DFT results

Calculations on W_V^{0} (site 1 of 2) in orthorhombic V2WMoS8 (No. 25) (supercell of 24 atoms) with optB88-vdW (remark: doubtful) yield a density of states within about 0.4 eV of the Fermi level of 0.374 states/eV per atom.

Calculations on tetragonal NaSn5 (No. 113) with r²SCAN (remark: doubtful) yield a density of states within about 0.4 eV of the Fermi level of 0.216 states/eV per atom.

With WC, we obtain for Vac_Si^{0} in tetragonal Ta3NbSi4C8 (No. 119) (supercell of 32 atoms) a density of states within about 0.4 eV of the Fermi level of 0.358 states/eV per atom.

Calculations on HfZr2Ti3N6 (Cm) with GGA-PBEsol yield a density of states within about 0.4 eV of the Fermi level of 0.374 states/eV per atom.

Calculations on P_Si (site 3 of 5) in trigonal SnSi5 (No. 164) (dopant: P, 10%) with r²SCAN yield a density of states within about 0.4 eV of the Fermi level of 0.126 states/eV per atom.

Calculations on Sn_Si^{0} (site 4 of 4) in rhombohedral Si4GeSn3 (No. 160) (supercell of 32 atoms) with LDA yield a density of states within about 0.4 eV of the Fermi level of 0.073 states/eV per atom.

Calculations on Vac_Hf^{0} in orthorhombic HfZr3N4 (No. 44) (supercell of 32 atoms) with r²SCAN+SOC yield a density of states within about 0.4 eV of the Fermi level of 0.263 states/eV per atom.

Calculations on As_Bi^{0} (site 2 of 7) in trigonal Bi7AsSe4 (No. 156) (supercell of 36 atoms) with r²SCAN (remark: doubtful) yield a density of states within about 0.4 eV of the Fermi level of 0.430 states/eV per atom.

Calculations on tetragonal ReWMo2O12 (No. 107) with GGA-PBE yield a density of states within about 0.4 eV of the Fermi level of 0.140 states/eV per atom.

Calculations on orthorhombic Ti2AlN (No. 63) (-0.5% biaxial strain in the (10-10) plane, indexed on the ordered cell) with GGA-PBE yield a density of states within about 0.4 eV of the Fermi level of 0.438 states/eV per atom.

Calculations on P substituting for N (next to 6 Ti) in Ti3Nb2N5 (I4/mmm) (20% P) with LDA yield a density of states within about 0.4 eV of the Fermi level of 0.446 states/eV per atom.

With rev-vdW-DF2, we obtain for C substituting for As in GaInAsSb (R3m) (1 in 7) a density of states within about 0.4 eV of the Fermi level of 0.164 states/eV per atom.